{"formula": "Hf4Pt4ZnCd3", "sg": "P-1", "xc": "PET-OMat-S (machine-learned potential)", "formation energy [eV/atom]": -0.72}
{"formula": "Cr4Ru8BeSn3", "sg": "Pm-3m", "xc": "DFT (PBEsol)", "remark": "not the ground state", "formation energy [eV/atom]": -0.01}
{"formula": "AsPN2F4", "sg": "Cm", "xc": "r2SCAN+D3(BJ)", "formation energy [eV/atom]": -1.51}
{"formula": "Rb2LiAlH6", "sg": "Fm-3m", "xc": "DFT-LDA", "remark": "doubtful: it includes the strain energy of another functional's geometry", "formation energy [eV/atom]": -0.47}